Computed values

According to r2SCAN, Sr5Ir3O12 (P-62m, #189) has a density of states within about 0.4 eV of the Fermi energy of 0.516 states/eV per atom.